DFT results

- interstitial Mo atom in a-SiOₓ (x = 1.5), q = +2, average of the lowest-energy sites of the cells: r²SCAN (remark: this method missed its lab check; the glass is a bond-switching model) distance from Mo to its nearest atom 2.23 Å
- N on O's site in amorphous Ga2O3, at an O site originally bonded to Ga at 1.85 Å, Ga at 1.85 Å, Ga at 1.96 Å: r²SCAN (remark: a learned potential made the glass; not checked against measurements, and a related check on crystals missed; one site in one model) transition level above valence band (+1/-1) 1.35 eV
- amorphous indium zinc oxide with an atomic In:Zn ratio of 5:1, O atom (bonded to 4 In; 3.10 Å from the defect) at an O vacancy holding two H (charge +2; as one H on metal and a hydroxyl; the missing O was bonded to 4 In and 1 Zn; nearest metals Zn at 2.0 Å, In at 2.3 Å, In at 2.6 Å, In at 2.7 Å and In at 2.8 Å): r²SCAN (remark: not checked against measurements; a learned potential made the glass; without the cell's charged background, about 0.2 eV higher per unit of positive charge; with the core hole its sign may differ) initial-state O 1s binding-energy shift (relative to its element's mean in the defect-free film) 0.07 eV, initial-state O 1s binding-energy shift (relative to the same atom without the defect) 0.06 eV
- amorphous InGaZnO4 of low density (5.53 g/cm³), In atom (neighbours O at 2.05, 2.09, 2.16 and 2.21 Å; nearest metal Ga at 3.13 Å; 2.09 Å from the defect) at an O vacancy (charge +1; the missing O was bonded to 1 In, 1 Ga and 1 Zn; nearest metals Ga at 1.9 Å, In at 2.1 Å, Zn at 2.7 Å, Zn at 2.8 Å and Zn at 3.4 Å): HSE06 on r²SCAN geometries (remark: a learned potential made the glass; it may ionize in a larger cell; this form is never the stable one in HSE06) net s spin on the atom (in its PAW sphere) 0.037 electrons, net p spin on the atom (in its PAW sphere) 0.023 electrons, net d spin on the atom (in its PAW sphere) 0.009 electrons